Calculations on Rb2AlH3 (No. 186) with r2SCAN meta-GGA yield a net magnetic moment μ of 0.00 Bohr magnetons per atom.